Computed values

When the reaction Si2H6(g) + H* → SiH3* + SiH4(g) (exchange with a surface group; the molecule's Si atom gives one of its own H atoms to the leaving group, and takes the surface's) at a surface Si atom on H-passivated Si(001)-(2×1) with −1.5% biaxial in-plane strain (2.29 nm² cell) is calculated with transition-state theory on rev-vdW-DF2//r2SCAN+rVV10 (remark: not checked against measurements), the log10(rate/s⁻¹) per free site from the gas at 1 Torr, 400 °C is -8.5, the log10(rate/s⁻¹) per free site from the gas at 1 Torr, 600 °C is -5.9, the log10(rate/s⁻¹) per free site from the gas at 1 Torr, 800 °C is -4.3, the log10(rate/s⁻¹) per free site from the gas at 1 Torr, 1000 °C is -3.1, the log10 k (s⁻¹) for barrier crossing from the adsorbed state, 400 °C is -0.1 and the log10 k (s⁻¹) for barrier crossing from the adsorbed state, 600 °C is 2.8.